Crystal, Symmetry, Method, Remark, ΔH_mix relative to SeS₂ (C2) and NbS₂ (C2) [meV/atom]
NbSe3S8, C2, r2SCAN+D3(BJ), doubtful: the cell and its end members may not have kept one structure, 231.3